First-principles data

gadolinium yttrium copper oxide GdY₃Cu₂O₈ (space group Amm2) by DFT (PBEsol) => unit-cell edge length a 5.416 Å, b 5.417 Å, cell parameter along the c axis 11.62 Å, density ρ 6.616 g/cm³, mean nearest-neighbor separation 2.095 Å, shortest bond length from O to its first coordination sphere 1.915 Å
Mo-Co-Ni compound Mo₅Co₃Ni₂ (space group Cm), at 10 GPa by DFT (r2SCAN) => unit-cell edge length a 9.822 Å, b 2.574 Å, cell parameter along the c axis 9.866 Å, density ρ 10.34 g/cm³, mean nearest-neighbor separation 2.471 Å, mean Co-site bond distance (CN = 12) 2.577 Å
Ba5YC6 (space group C2/m), at 2 GPa by DFT (PBEsol) => unit-cell edge length a 6.681 Å, b 11.90 Å, cell parameter along the c axis 6.910 Å, density ρ 5.494 g/cm³, mean nearest-neighbor separation 2.558 Å, shortest bond length from Ba to its first coordination sphere 2.731 Å
ordered Tl₂Se₂.₅Te₀.₅ (space group I4/m), at 0.5 GPa by DFT (r2SCAN) => unit-cell edge length a 9.688 Å, cell parameter along the c axis 5.921 Å, density ρ 8.009 g/cm³, mean nearest-neighbor separation 2.909 Å, shortest bond length from Tl to its first coordination sphere 2.971 Å, distance from Tl to its farthest first-shell neighbor 3.197 Å
Ta-Co compound TaCo₅ (space group Cmmm), no spin by DFT (PBEsol) => unit-cell edge length a 3.540 Å, b 10.59 Å, cell parameter along the c axis 3.532 Å, density ρ 11.93 g/cm³, mean nearest-neighbor separation 2.429 Å
CGe₄SiSn₄ (space group P1), +0.5% biaxial strain in the (001) plane by DFT (r2SCAN) => unit-cell edge length a 5.814 Å, b 7.024 Å, cell parameter along the c axis 7.054 Å, density ρ 5.554 g/cm³, mean nearest-neighbor separation 2.312 Å, shortest bond length from Ge to its first coordination sphere 2.422 Å
AlGaO3 (space group R3c) by DFT (r2SCAN) => unit-cell edge length a 4.879 Å, cell parameter along the c axis 13.19 Å, density ρ 5.301 g/cm³, mean nearest-neighbor separation 1.880 Å
V2MnSn5Si (space group C2), +3.6% biaxial strain in the (001) plane by DFT (r2SCAN) => unit-cell edge length a 5.577 Å, b 9.443 Å, cell parameter along the c axis 6.982 Å, density ρ 7.031 g/cm³, mean nearest-neighbor separation 2.666 Å, shortest bond length from Mn to its first coordination sphere 2.473 Å
lead tin selenide PbSnSe₂ (space group Amm2) by r2SCAN+rVV10 => unit-cell edge length a 4.325 Å, b 4.271 Å, cell parameter along the c axis 11.91 Å, density ρ 7.306 g/cm³, mean nearest-neighbor separation 2.765 Å, shortest bond length from Pb to its first coordination sphere 2.867 Å
Y2Ag2ZrTiS8 (space group C2/m) by hybrid DFT (HSE06) => unit-cell edge length a 13.15 Å, b 7.866 Å, cell parameter along the c axis 7.460 Å, density ρ 4.090 g/cm³, mean nearest-neighbor separation 2.517 Å, β (conventional cell) 123.9 deg
Hg₅S₃Se₃Zn (space group P3m1) by DFT (r2SCAN) => unit-cell edge length a 4.214 Å, cell parameter along the c axis 20.85 Å, density ρ 7.258 g/cm³, mean nearest-neighbor separation 2.545 Å
AlAs₂B (space group Cm) by DFT (r2SCAN) => unit-cell edge length a 12.88 Å, b 7.473 Å, cell parameter along the c axis 6.408 Å, density ρ 4.272 g/cm³, mean nearest-neighbor separation 2.196 Å, β (conventional cell) 108.9 deg